DFT results

* Ba2PbSn3O9 [P4/mmm], +3% uniaxial strain along [100], other dimensions held: PBE electron effective mass 0.16 m0
* rhombohedral Li<sub>7</sub>NbO<sub>6</sub> [#146], biaxial ε<sub>∥</sub> = -1%, (0001) plane: r2SCAN electron effective mass 2.71 m0
* rhombohedral PbSiAs<sub>2</sub> [#160]: r2SCAN+D3(BJ) (remark: doubtful: the gap is so narrow that the bands may be inverted) electron effective mass 0.32 m0
* rhombohedral KO<sub>3</sub>Br [#160], [0001]–[11-20] shear strain: +4.5%: PBEsol electron effective mass 0.73 m0
* monoclinic YScTa<sub>2</sub>O<sub>8</sub> [#3], +0.75% [100] uniaxial strain: LDA electron effective mass 2.16 m0
* orthorhombic HfO<sub>2</sub> [#29], uniaxial ε_[010] = +1.6%, ε<sub>⊥</sub> = 0: rev-vdW-DF2 electron effective mass 1.83 m0
* W2MoO9 [Cmmm], +2.25% biaxial strain in the (001) plane, other dimensions held: PBE (remark: doubtful: the gap is so narrow that the bands may be inverted) electron effective mass 0.24 m0
* Zn4SnSiO8 [P2/m]: PBE electron effective mass 0.22 m0
* orthorhombic ordered Cd<sub>0.5</sub>Zn<sub>0.5</sub>S<sub>0.5</sub>Se<sub>0.5</sub> [#25], +1.2% [010] uniaxial strain: PBEsol electron effective mass 0.10 m0
* orthorhombic Ca<sub>3</sub>ZnO<sub>4</sub> [#25]: vdW-DF-cx electron effective mass 0.37 m0
* tetragonal Ba<sub>2</sub>ScTaO<sub>6</sub> [#123]: AM05 electron effective mass 0.43 m0
* orthorhombic ordered Mg<sub>0.25</sub>Hg<sub>0.5</sub>Zn<sub>0.25</sub>Te [#25]: PBEsol (remark: doubtful: the gap is so narrow that the bands may be inverted) electron effective mass 0.03 m0
* cubic perovskite KNbO<sub>3</sub>: WC electron effective mass 0.37 m0
* anatase TiO<sub>2</sub>, (110)-plane biaxial strain: +1%, cell clamped out of plane: PBEsol electron effective mass 0.58 m0; vs experiment: unstrained TiO2 (anatase, I41/amd): electron mass 1 m_e (single crystal)
* MgAl2S2Se2 [R-3m], -2.4% biaxial strain in the (0001) plane, other dimensions held: PBE+D3(BJ) electron effective mass 0.42 m0
* rhombohedral Fe<sub>3</sub>AlO<sub>6</sub> [#146], +0.8% [0001] uniaxial strain: PBE (remark: doubtful) electron effective mass 4.18 m0
* GaAlAsSb [R3m]: SCAN (remark: doubtful) electron effective mass 0.21 m0
* Mg3SSeTe [P3m1, No. 156], uniaxial strain ∥ [11-20]: +1%: PBE electron effective mass 0.21 m0
* cubic perovskite SrSnO<sub>3</sub>: PBE electron effective mass 0.18 m0
* Al5P4Bi [I-4]: revPBE+D3 (remark: doubtful) electron effective mass 0.33 m0
* trigonal Hf<sub>3</sub>Si<sub>3</sub>N<sub>8</sub> [#159]: MS2 electron effective mass 1.64 m0
* AlCNa3Se [Ima2, No. 46], ε_biax = +2% in the (001) plane, all other strains zero: PBEsol electron effective mass 0.16 m0
* rhombohedral ordered AgTa<sub>0.5</sub>Nb<sub>0.5</sub>O<sub>3</sub> [#148]: PBEsol electron effective mass 0.44 m0
* orthorhombic ordered K<sub>0.5</sub>Li<sub>0.5</sub>Ge [#44]: PBEsol electron effective mass 0.57 m0
* hexagonal SnZnS<sub>2</sub> [#187]: rev-vdW-DF2 electron effective mass 0.67 m0
* BSc2N3 [P3m1]: PBEsol electron effective mass 1.14 m0
* orthorhombic NaLaZr<sub>2</sub>O<sub>6</sub> [#51], biaxial ε<sub>∥</sub> = +2.4%, (010) plane: r2SCAN electron effective mass 0.79 m0
* tetragonal NaLiAsPN<sub>4</sub> [#82], uniaxial ε_[001] = +1.5%, ε<sub>⊥</sub> = 0: PBEsol electron effective mass 0.51 m0
* orthorhombic AlB<sub>5</sub>N<sub>6</sub> [#38], pressure: 6 GPa: LAK electron effective mass 0.50 m0
* tetragonal BaSnHf<sub>2</sub>O<sub>6</sub> [#123]: vdW-DF-cx (remark: doubtful) electron effective mass 0.86 m0
* tetragonal ordered Ca<sub>0.5</sub>Sr<sub>0.5</sub>SnO<sub>3</sub> [#123]: r2SCAN electron effective mass 0.24 m0
* Li4NH [I41/a], +1% biaxial strain in the (100) plane: PBE electron effective mass 0.48 m0